First-principles data

CHOH(ads) → CH(ads) + OH(ads) on mixed-terminated (Co/Si) CoSi(100) by rev-vdW-DF2 (remark: this method missed its lab check) → reaction barrier measured from the adsorbed reactant 0.78 eV
dissociation step Al(N(CH3)2)F_ads → Al(N(CH3)2)_ads + F_ads at the Al/Ni-terminated (110) face of NiAl by r²SCAN+rVV10//rev-vdW-DF2 (remark: the same calculation in rev-vdW-DF2 missed its lab check; the top lies below the separated reactants or products) → reaction barrier measured from the adsorbed reactant 1.19 eV